| formula | symmetry | method | volume per atom [A^3/atom] |
|---|---|---|---|
| Al$_{3}$GaSb$_{4}$ | #6 | LDA | 28.2 |
| Cl$_{6}$InLi$_{2}$Na | #146 | PBEsol | 21.7 |